{"formula": "sodium thallium indium bromide (Na2TlInBr4)", "sg": "Amm2", "xc": "hybrid DFT (HSE06)", "calculated direct gap Eg^dir [eV]": 2.46}